DFT results

With BEEF-vdW, we obtain for MgZr₂Al in P4/mmm an elastic-constant Debye temperature TD of 359.6 K.
Calculations on ordered Zr₀.₅Ti₀.₅TaB₂ in Pmm2 with PBEsol yield an elastic-constant Debye temperature TD of 643.0 K.